Calculated properties

With r2SCAN+rVV10, we obtain for BiO6SnY (P321, No. 150) a ΔE_f of -2.13 eV/atom.

With HSEsol, we obtain for KLiMg2Sb2 (P-3m1) a ΔE_f of -0.63 eV/atom.

With r2SCAN+U, we obtain for C14Co7Na15O43 (P-1, No. 2) a ΔE_f of -1.72 eV/atom.

In experiments on NiTi (phase not stated), the formation enthalpy is -16.05 kcal/mol (298 K). Calculations on NiTi (P2/m, No. 10) (treated as non-magnetic) with r2SCAN meta-GGA yield a ΔE_f of -0.36 eV/atom.

With DFT (PBEsol), we obtain for LaMoN3 (C2/c, No. 15) a ΔE_f of -0.97 eV/atom.

Calculations on Cr2NiO6Zr (P2/c, No. 13) with r2SCAN+U+rVV10 yield a ΔE_f of -2.55 eV/atom.

Calculations on Mo2S3Se (P3m1, No. 156) with r2SCAN+rVV10 yield a ΔE_f of -0.93 eV/atom.

Calculations on Ag5Nb3 (P2_1/m, No. 11) with r2SCAN meta-GGA yield a ΔE_f of 0.02 eV/atom.

When BaI2 (PbCl2 type, Pnma) is measured, the formation enthalpy is -605 kJ/mol. Calculations on BaI2 (P-3m1, No. 164) with r2SCAN meta-GGA yield a ΔE_f of -2.03 eV/atom.

With HSE06 hybrid DFT, we obtain for NiCm2HfAs2F4 (P3m1, No. 156) a ΔE_f of -2.67 eV/atom.

Calculations on CuGe2In2N5 (R-3m, No. 166) with r2SCAN meta-GGA yield a ΔE_f of 0.07 eV/atom.

With r2SCAN+rVV10, we obtain for In3Li3Sn5 (P-43m, No. 215) a ΔE_f of -0.23 eV/atom.

Calculations on AlCa3Sb4Y (P1, No. 1) (treated as non-magnetic) with r2SCAN meta-GGA yield a ΔE_f of -1.07 eV/atom.

Calculations on MgCoS2 (I-42d) with r2SCAN+rVV10 yield a ΔE_f of -1.02 eV/atom.

With r2SCAN+U, we obtain for GaInNi2O5 (P2_1/m, No. 11) a ΔE_f of -1.67 eV/atom.

With r2SCAN meta-GGA, we obtain for InMo2Ti (P4/nmm, No. 129) a ΔE_f of -0.07 eV/atom.